DFT results

* hexagonal Ru (#194), freestanding 0.68-nm-thick (11-20)-oriented thin film, 5-atomic-layer slab, ordered O adsorption on the top side at a coverage of 5 × 10¹⁴ atoms/cm²: RPBE on rescaled r2SCAN geometries (remark: functionals differ widely on its moments) density of states at the Fermi energy per conductor atom 1.34 states/(eV atom)
* Si(100)-(2×1):H with one H per dimer atom, etch step (*Si)2(*SiH)Si• + HBr(g) → (*Si)2(*SiH)SiBr + H(g) (the dangling bond taking Br from HBr), simulation cell of 1.18 nm²: RPBE//r2SCAN+rVV10 (remark: r2SCAN+rVV10 missed its lab check on barriers; semilocal DFT tends to lower or remove radicals' barriers) reaction barrier measured from the adsorbed initial state 0.67 eV, TS energy relative to isolated reactants 0.60 eV, ΔE‡_rev (adsorbed products → TS) 0.03 eV, effective barrier (largest energy rise from an earlier to a later state along the pathway, including desorption) 0.67 eV
* reaction CO* → C* + O* on Al-terminated γ-TiAl(110) precovered with 17.5 Al per nm², in-plane cell area 1.37 nm²: harmonic transition-state theory on optB88-vdW//rev-vdW-DF2 (remark: the same calculation in rev-vdW-DF2 missed its lab check on clean surfaces' barriers) log10 of the forward rate constant in s⁻¹ at 200 °C 12.4, log10 of the forward rate constant in s⁻¹ at 300 °C 12.5, log10 of the forward rate constant in s⁻¹ at 400 °C 12.6, log10 of the reverse rate constant in s⁻¹ at 300 °C, per site at unit coverages -3.7, log10 of the reactive sticking coefficient at 300 °C 0.0
* cubic Y2O3 (Ia-3), Ca on Y's site next to Zr on Y's site, in its lowest form at each charge: HSE (remark: the supercell may bias an open shell's anisotropy; not checked against measurements) thermodynamic transition level ε(+1/0) relative to the valence band maximum at a hydrostatic volumetric strain of -1.5% 0.381 eV, thermodynamic transition level ε(+1/0) relative to the valence band maximum at a hydrostatic volumetric strain of +1.5% 0.416 eV, charge transition level ε(+1/0) relative to the VBM at -2% biaxial strain in the (001) plane, most favorable defect orientation 0.374 eV, charge transition level ε(+1/0) relative to the VBM at +2% biaxial strain in the (001) plane, most favorable defect orientation 0.428 eV, Fermi level above EV at which the stable charge state changes between +1 and 0, for the lowest-energy defect orientation at -1% strain under uniaxial stress along [110] 0.399 eV, Fermi level above EV at which the stable charge state changes between +1 and 0, for the lowest-energy defect orientation at +1% strain under uniaxial stress along [110] 0.397 eV
* cubic intermetallic OsAl (#221), freestanding 2.97-nm-thick (110)-oriented thin film, 14-layer slab at 300 K, current in the [001] direction: PBEsol on rescaled r2SCAN geometries (remark: not checked against measurements) ballistic conductance per width G/W at -0.2 eV relative to the Fermi level 45.1 G₀/nm, ballistic conductance per width G/W at -0.1 eV relative to the Fermi level 44.8 G₀/nm, ballistic conductance per width G/W at +0.1 eV relative to the Fermi level 43.2 G₀/nm, ballistic conductance per width G/W at +0.2 eV relative to the Fermi level 39.2 G₀/nm
* B-doped Σ5 (001) twist grain boundary of fcc Cu, interstitial site, solute coverage 3.13 atoms/nm²: r²SCAN (remark: the solute changed the boundary's structure) nearest-neighbour B–Cu spacing (minimum) 2.12 Å, net Bader charge of the B solute atom -0.39 e, additional expansion perpendicular to the boundary plane vs. the clean boundary 0.07 Å
* hexagonal palladium silicide Pd2Si (#189), vacancy-mediated Cd diffusion, Pd-site substitutional–vacancy pair, vacancy also on the Pd site: RPBE on r2SCAN geometries (remark: not checked against measurements) solute–vacancy binding energy (positive = attractive) 0.05 eV
* ferroelectric Pca2_1 Hf0.5Zr0.5O2(001) film sandwiched between W(110) electrodes under short-circuit conditions, 8 cation planes thick, ordered alloy, bcc W strained to fit the film, abrupt single-domain model, polarization counted from cubic fluorite, with Ta in place of the metal of the electrode's first plane at its top interface, polarized toward the top interface, planes counted from the interface that the polarization points away from: r2SCAN+rVV10 (remark: not checked against measurements) out-of-plane polar displacement of cations relative to anions in cation layer 2 0.27 Å, out-of-plane polar displacement of cations relative to anions in cation layer 3 0.28 Å, out-of-plane polar displacement of cations relative to anions in cation layer 4 0.28 Å, out-of-plane polar displacement of cations relative to anions in cation layer 5 0.29 Å, out-of-plane polar displacement of cations relative to anions in cation layer 6 0.29 Å, out-of-plane polar displacement of cations relative to anions in cation layer 7 0.29 Å